Simulation summary

SrAgO2 in P4/mmm, Cu(Ag), 1 of 8 replaced; PBEsol; density of electronic states g(E) within roughly 0.4 eV on either side of the Fermi level: 0.155 states/eV per atom
LaYGeSe in R3m, Si(Ge), 1 of 7 replaced; PBEsol (remark: doubtful: the average over energy may be far from the value at the Fermi level itself, and can even change the other way); density of electronic states g(E) within roughly 0.4 eV on either side of the Fermi level: 0.361 states/eV per atom
L21 FeCo2Ga, Ta(Ga), 1 of 8 replaced; r2SCAN; density of electronic states g(E) within roughly 0.4 eV on either side of the Fermi level: 0.355 states/eV per atom; degree of spin polarisation around EF: 2.86 %; M_tot per cell: 42.08 μ_B; maximum atom-resolved spin moment: 3.033 μ_B
Ge4Si5C3 in P3m1, Bi(Ge) (site 1 of 4), 1 of 12 replaced; OFR2; density of electronic states g(E) within roughly 0.4 eV on either side of the Fermi level: 0.120 states/eV per atom